r²SCAN predicts that the metal atom (of those within 4 Å) whose 1s level changes most at an O vacancy (charge +2) in amorphous InGaZnO4 (cooled at 270 K/ps) (remark: such values missed their lab check; a learned potential made the glass; most sites include a lasting rearrangement of the glass) has a mean abs(C_Q) of ⁷¹Ga for 8 sites with Ga as that atom of 35.6 MHz, a lowest gallium-71 quadrupolar coupling magnitude C_Q across 8 sites where the atom is gallium of 23.4 MHz, an upper end of the range of unsigned ⁷¹Ga quadrupole couplings C_Q at 8 such gallium sites of 60.3 MHz and a standard deviation (1σ) of the magnitude of the ⁷¹Ga quadrupolar coupling constant C_Q over 8 sites where that atom is Ga of 12.5 MHz.
PBEsol on HSE06 geometries gives a Cu dopant on a Ti site in anatase (titanium dioxide) (charge +1, spin 2, about Cs symmetry, nucleus: Cu with 6 O at 1.94 to 2.04 Å, part of the defect and with the most spin) (remark: a lower, rearranged state exists) an atomic spin population (Voronoi partitioning) of 0.938 electrons.
RPBE gives an O_3≡Si• defect near the interface of SiO2 on the polar faces of 4H-SiC (4.6 Å into the amorphous SiO2 from interface 1, the Si face, (0001), of 4H-SiC against SiO2, total charge 0, reaction: Si• + H2 → Si-H + H) (remark: one path at one site in one model; the same calculation in HSE06 missed its lab check) an initial-state energy relative to the isolated neutral dangling bond and gas-phase H2 of 0.15 eV, a transition-state energy relative to the isolated neutral dangling bond and gas-phase H2 of 0.72 eV, a final-state energy relative to the isolated neutral dangling bond and gas-phase H2 of 0.66 eV and a reaction energy at infinite separation of reactants and products of 0.53 eV.
r2SCAN ΔSCF on HSE06 geometries gives the mean line of the regular Si atoms inside the Si in a stack of La-doped HfO2/SiO2 on Si(001) (remark: one small model of the interface) a Si 2p BE (vs. Si VBM, calibrated to one measured line) of 99.28 eV.
r2SCAN+rVV10 predicts that Si(nPr)(OMe)3 adsorbed on Si(100)-(2×1), with one Cl on each dimer atom (coverage 0.42 per nm², intact) has an adsorption-induced deformation energy of the surface of 0.01 eV, an adsorbate preparation energy of 0.02 eV, an adsorbate-surface interaction energy relative to the deformed fragments of -0.52 eV and an adsorption energy contribution from nonlocal vdW correlation of -0.36 eV.
rev-vdW-DF2 predicts that surface-bound Mo(C6H6)2 on silicon-terminated tetragonal MoSi2(112) (remark: this method missed its lab check) has a ΔE_ads (negative for stable adsorption) of -1.07 eV and a formation energy E_f with respect to solid molybdenum and gaseous CH4 and H2 of 13.15 eV.
PBEsol ΔSCF on r2SCAN+rVV10 geometries predicts that an O atom (bonded to C, and to 2 Hf of the surface) of intact adsorbed MeCHO on amorphous HfO2 with 6.7 OH per nm² (coverage 0.84 per nm²) (remark: its lab check passed, but had no case like this; one small patch, and a learned potential made the glass; a bond of the surface opens) has an EB(O 1s) (adsorbate-free surface E_vac = 0, calibrated to one experimental line) of 536.02 eV and a ΔBE(O 1s) vs. the substrate peak of 1.51 eV.
r2SCAN+rVV10 with HSE06 band edges gives Rh on W's site in 2H-WS2 (space group P63/mmc) (remark: less sure for a partly filled d or f shell; a charge may not be stable; a lower state may be missing) a (-/2-) double acceptor level above the valence band of 1.50 eV and a (-/2-) double acceptor level below the conduction band of 0.08 eV.
r2SCAN+rVV10 gives CF3COOH on (1×1)-H/Co(0001), H at fcc sites (coverage 1.19 per nm², intact) (remark: at best metastable, as a reacted form is lower in r2SCAN+rVV10) a q_ads (Bader, net) of -0.04 e, an adsorption-induced work function change of 0.13 eV and an unsigned net spin moment of the adsorbate by Hirshfeld population analysis of 0.00 Bohr magnetons.
scalar-relativistic r2SCAN gives an isolated Tl⁰–Tl⁰ atom pair (lowest electronic state found, classical scattering by the repulsive part of the potential, by centre-of-mass energy) (remark: not checked against measurements) a momentum-transfer cross section at 100 eV of 6.32 Å², a momentum-transfer cross section at 300 eV of 4.22 Å², a momentum-transfer cross section at 1000 eV of 2.48 Å² and a momentum-transfer cross section at 3000 eV of 1.43 Å².
r2SCAN ΔSCF on r2SCAN+rVV10 geometries predicts that an O atom (in C4H11O2Si; bonded to C and Si; accepting an H bond from O) of the adsorbed product of the step O-Si(nPr)(OMe)2* + H2O → O-Si(nPr)(OH)(OMe)* + MeOH (earlier: Si(nPr)(OMe)3 binds at O-H and loses OMe as MeOH) on α-cristobalite SiO2(101) with 4.9 single silanols per nm² (coverage 0.61 per nm²) (remark: its lab check passed, but had no case like this; the product may have lower forms) has an EB(O 1s) (adsorbate-free surface E_vac = 0, calibrated to one experimental line) of 538.10 eV, a ΔBE(O 1s) vs. the substrate peak of 0.13 eV, an initial-state contribution to the substrate-referenced oxygen 1s binding-energy shift of 0.08 eV and a final-state term of ΔEB(O 1s) relative to the substrate peak of 0.05 eV.
rev-vdW-DF2 gives NH2 adsorbed on Ru(0001) precovered with 1.3 dmbd per nm² (1.59 nm² cell, dmbd: 2,3-dimethylbutadiene) (remark: this method missed its lab check on clean surfaces) a ΔEf [NH3(g)/H2(g) reference] of -0.61 eV.